gaseous WOCl4(thf), name: tetrachlorooxo(tetrahydrofuran)tungsten by ωB97M-V//ωB97X-D3(BJ) => W(5d) character of the attached electron's orbital at the anion's equilibrium geometry 68 %, Cl(3p) character of the attached electron's orbital at the anion's equilibrium geometry 29 %, r.m.s. radius of the attached electron's orbital in the geometry-optimised anion 1.7 angstrom
gaseous WCl5(NHtBu), name: (tert-butylamido)pentachlorotungsten by ωB97M-V//ωB97X-D3(BJ) => W(5d) character of the attached electron's orbital at the anion's equilibrium geometry 67 %, Cl(3p) character of the attached electron's orbital at the anion's equilibrium geometry 26 %, r.m.s. radius of the attached electron's orbital in the geometry-optimised anion 1.7 angstrom